Formula; Method; d_min(adatom–Mo) at the lowest-energy adsorption site [Å]; Adatom height at the lowest-energy site, relative to the outermost atom of the clean surface [Å]; q_Bader at the most stable adsorption site [e]; Hirshfeld spin moment (absolute value) of the adsorbed atom at its global-minimum adsorption site [μB]
a single Pd adatom on Mo(110); r2SCAN+rVV10; 2.55; 1.95; -0.56; 0.00